Calculated properties

transition-state theory on HSE06-D3(BJ)//r²SCAN+rVV10 gives MoCl5 adsorbed on SiOCH model surface of methylated a-SiO2 (2.8 Si-CH3/nm², 1.4 OH/nm²) (lateral cell area: 1.45 nm²) (remark: not checked against measurements; one patch of a glass that a learned potential made; the slab may have a lower form) an Arrhenius Ea for molecular desorption at 250 °C of 0.76 eV, a decadic logarithm of the molecular desorption rate constant in s⁻¹ at 150 °C of 8.4, a decadic logarithm of the molecular desorption rate constant in s⁻¹ at 250 °C of 10.1, a decadic logarithm of the molecular desorption rate constant in s⁻¹ at 350 °C of 11.3 and a decadic logarithm of the molecular desorption rate constant in s⁻¹ at 450 °C of 12.1.